DFT results

[SOGGA] Cu9ZnGa2 [P4/mmm], neutral Cu-on-Ga antisite, 48-atom cell, from the pure elements (remark: doubtful: it includes the strain energy of another functional's geometry): formation enthalpy = 0.55 eV
[r2SCAN meta-GGA] CsRb2Ag3Bi2 [R-3m], neutral Rb vacancy, 32-atom cell, from the pure elements: formation enthalpy = 1.93 eV
[PET-OMAD-S (machine-learned potential)] YCuSi [P6_3/mmc], neutral Y vacancy (V(Y)), relative to the pure elements, supercell of 24 atoms: formation enthalpy = 4.48 eV
[r2SCAN meta-GGA] LuIr3B2 [P6/mmm], neutral Lu vacancy (V(Lu)), relative to the pure elements, supercell of 36 atoms: formation enthalpy = 4.00 eV